r2SCAN meta-GGA gives tetragonal Mg₅PbPd in P4/mmm, #123 an electrons per atom (filled shells, Pd 4d) of 9.7, a band centre from the Fermi level (filled shells, Pd 4d) of -3.41 eV, an electrons per atom (filled shells, Pb 6s) of 1.9, a band centre from the Fermi level (filled shells, Pb 6s) of -8.96 eV, an electrons per atom (filled shells, Pb 6p) of 4.4 and a band centre from the Fermi level (filled shells, Pb 6p) of -2.57 eV.

r2SCAN+rVV10 gives monoclinic CaCoLa in C2/m, #12 a formation energy of 0.09 eV/atom.